First-principles data

PBE+U gives HfO8TiZr2 (I-42m, No. 121) a computed maximum gap around the Fermi energy of 3.778 eV and a computed E_LUMO − E_HOMO of 3.778 eV. HSE06 hybrid DFT predicts that the (010) surface of HfTiO4 (P21/m) (3.6 Å film) has a computed band gap of 5.43 eV. When HfTiO4 (orthorhombic, Pbcn) is measured, the optical gap is 3.42 eV (nanostructure, nanocrystalline sputtered film, allowed indirect transition, optical transmission).